Calculated properties

We ran DFT-r2SCAN on Pb2Bi (No. 71) and found that its net moment is 0.00 μB/atom. We ran r²SCAN+rVV10 on phosphoryl trifluoride (No. 164) and found that its net moment is 0.00 μB/atom. When beta-tin (No. 141) is calculated with DFT-r2SCAN, the net moment is 0.00 μB/atom. We ran DFT-r2SCAN on perovskite potassium nickel trifluoride and found that its net moment is 0.00 μB/atom. We ran DFT-r2SCAN on SrLaCuMnO6 (No. 8) and found that its net moment is 0.00 μB/atom. We ran DFT-r2SCAN on cubic perovskite LiEuH3 and found that its net moment is 1.40 μB/atom. When LiEuN (No. 131) is calculated with DFT-r2SCAN, the net moment is 2.33 μB/atom. When MgZnS2 (No. 160) is calculated with DFT-r2SCAN, the net moment is 0.00 μB/atom.